Simulation summary

Crystal  System  Method  Remark  Result
step CH3CH(CH3)OH* → CH3CH(CH3)O* + H* on hfac-precovered Rh(111) (1.3 hfac/nm²)  1.57 nm² cell, hfac: hexafluoroacetylacetonate  optB88-vdW//rev-vdW-DF2  the same calculation in rev-vdW-DF2 missed its lab check on clean surfaces' barriers; the barrier may be too high, as the path starts above the reactants' lowest state; the clean surface's cell may differ in width  change in apparent activation energy relative to the clean surface, both measured from the gas phase -0.20 eV
Hf0.5Zr0.5O2:Sc,H (antipolar Pbca, Sc = 6.25% of cations, H = 3.12% of anions)  cell and ions relaxed to zero stress, single Hf15Zr15Sc2O62H2 SQS cell  r²SCAN+rVV10  -  mean net Bader charge of Sc 2.11 e; mean net Bader charge of Hf 2.73 e; mean net Bader charge of Zr 2.68 e; mean net Bader charge of O -1.35 e; mean net Bader charge of H -0.65 e
HCOOH* → CHOH* + O* on Ru(0001) with 3.1 nm⁻² of preadsorbed N,N'-dimethylacetamidinate  1.59 nm² cell, Me-amd: N,N'-dimethylacetamidinate  harmonic transition-state theory on rev-vdW-DF2  this method missed its lab check on clean surfaces' barriers  log10(kf/s⁻¹) at 200 °C 3.3; log10(kf/s⁻¹) at 300 °C 4.7; log10(kf/s⁻¹) at 400 °C 5.8; log10 of the reactive sticking coefficient at 300 °C, neglecting site blocking by the layer -7.7
cubic SiC (3C, F-43m) with 6.25% of the silicon atoms replaced by titanium (3.0×10²¹ cm⁻³)  periodically repeated neutral dopants, lattice constants fixed at the undoped r2SCAN values, no SOC  TASK on r²SCAN geometries  not checked against measurements  conduction band velocity renormalization v/v_undoped at the nominal Fermi level for one electron per dopant (corrected for Brillouin-zone folding) 0.75; unfolded CB spectral weight at EF assuming 1 e⁻ per dopant 62 %; site-projected CB weight on Ti (at the filling level for 1 electron/dopant) 42 %; fraction of the conduction band on the replaced host atom prior to doping, at the filling level for one electron per dopant 4.7 %
the aqueous cleavage of the V-O bond of VO(OH)2-OVO(OH)2 (a cluster model of V2O5) by HCl  3 further explicit waters, etchant at 1 mol/L, its parts already together, a path on which the metal first binds the new group  ωB97M-V/SMD//B3LYP-D4  this method missed its lab check; the metal has fewer neighbors than in many solids, so may react far more easily than its film; the metal may hold too few waters; ωB97M-V's barriers on metals are below measured ones; forms with a further bridge, which can be much lower, were left out  gas-phase electronic energy component of the Gibbs free energy of activation at 25 °C -90.2 kJ mol⁻¹; solvation part of ΔG_act (continuum model, T = 25 °C) 67.5 kJ mol⁻¹; ΔZPE‡ at 25 °C 12.0 kJ mol⁻¹; thermal enthalpy correction to ΔG‡ (excluding ZPE) at 25 °C -1.5 kJ mol⁻¹; −TΔ‡S (25 °C) 59.9 kJ mol⁻¹
AlN, layered hexagonal, buckling suppressed by constraint, cation-site dopants Zn (8.33%) and Hf (8.33%)  εxx = εyy = -2% referred to the wurtzite phase's (0001) plane, one SQS realization, Al40Zn4Hf4N48  LDA  not checked against measurements  cell length a 3.081 Å; cell length c 4.595 Å
amorphous In-Zn oxide (In:Zn = 1:1)  O atom (bonded to 2 In and 2 Zn; 3.17 Å from the defect) at interstitial H (charge +1; as a hydroxyl; nearest metals In at 2.6 Å, In at 2.6 Å, In at 2.8 Å, Zn at 2.9 Å and Zn at 3.1 Å)  r²SCAN  not checked against measurements; a learned potential made the glass; without the cell's charged background, about 0.2 eV higher per unit of positive charge; with the core hole its sign may differ  initial-state O 1s core-level shift (CLS) from the mean O binding energy in the defect-free film 0.51 eV; O 1s binding energy shift in the initial-state approximation, relative to the same atom without the defect 0.23 eV
a-InGaZnO4 surface at a coverage of 6.9 OH/nm²  band of the Hf-O stretch of OH bonded to Hf and In (mixed with the In-O stretch of OH bonded to Hf and In; one mode per cell) at the reacting site after the step O-HfCl3* + H2O → O-HfCl2(OH)* + HCl (earlier: HfCl4 binds at O-H and loses Cl as HCl), simulation cell of 1.2 nm²  rev-vdW-DF2  not checked against measurements; one small patch, and a learned potential made the glass; other bonds also changed, which the equation doesn't show; the product may have lower forms; less sure, as it couples to atoms that were held  IIR per cell (E ⊥ surface) 20 km/mol